## cubic Al<sub>3</sub>Co<sub>2</sub>Si (Fd-3m), Fe<sub>Co</sub> center, 1 in 8
PET-OMat-S (machine-learned potential) results
ΔE<sub>sub</sub>: 0.19 eV

## CrMn2Ni (Fm-3m)
PBEsol results
remark: doubtful
frequency of the lowest Γ-point optical mode (negative values denote imaginary frequencies): 227.3 cm⁻¹